First-principles data

Hf2Si3C5 (No. 156) (+1% biaxial strain in the (11-20) plane) was studied in DFT (PBEsol), where its perpendicular strain ε_⊥ along the (11-20) normal equals -0.589 %.
2H delafossite CuInO2 (-0.8% biaxial strain in the (11-20) plane) was studied in DFT (PBE), where its perpendicular strain ε_⊥ along the (11-20) normal equals 0.816 %.